HSE06 on r2SCAN geometries predicts that an O atom (bonded to 1 In, 1 Ga and 1 Zn; 3.71 Å from the defect) at an O vacancy holding two H (charge +2; as one H on metal and a hydroxyl; the missing O was bonded to 2 In, 1 Ga and 1 Zn; nearest metals Ga at 1.7 Å, Zn at 2.0 Å, In at 2.6 Å, In at 2.9 Å and Ga at 3.1 Å) in amorphous InGaZnO4 of low density (5.53 g/cm³) (remark: such values missed their lab check; a learned potential made the glass) has an electric quadrupole coupling constant C_Q of the O-17 nucleus of 6.20 MHz.